compound  case  theory  remark  passivation reaction energy (negative if exothermic) exchanging atoms with grey As and Si (Fermi level at mid-gap of 4H-SiC) [eV]
a Si dangling bond (backed by three O) with As in place of the Si near the interface of SiO2 on the polar faces of 4H-SiC  4.6 Å into the amorphous SiO2 from interface 1, the Si face, (0001), of 4H-SiC against SiO2  HSE06  one site in one model; not checked against measurements  1.94